formula  system  method  remark  C_Q(¹¹⁵In) [MHz]
amorphous InGaZnO4  In atom (bonded to 4 O and 1 H; to 6 O without the defect; 2.01 Å from the defect) at an O vacancy holding two H (charge 0; as two H on metals; the missing O was bonded to 3 In and 1 Zn; nearest metals Zn at 1.9 Å, In at 2.2 Å, In at 2.2 Å, In at 2.3 Å and Zn at 3.0 Å)  LAK on r2SCAN geometries  such values missed their lab check, which had only other elements; a learned potential made the glass  238